Simulation summary

Formula & Space group & System & Theory & Volume [Å³ per atom] \\
\hline
GeSi2O6 & C222, No. 21 & -1% uniaxial strain parallel to [001] & PET-OMat-S (machine-learned potential) & 14.9 \\
TaNbC2 & P3m1, No. 156 & - & GGA-PBEsol & 11.0 \\